Simulation summary

## V_As close to the interface of Al$_{2}$O$_{3}$ and As-terminated GaAs(001), 6.5 Å into the GaAs from interface 1, the upper As-terminated (001) face of GaAs against Al2O3, at a site bonded to 4 Ga
TASK results
remark: one site in one model; not converged with the cell's size; the same calculation in HSE06 missed its lab check
transition level above valence band of GaAs (+1/-1): 0.63 eV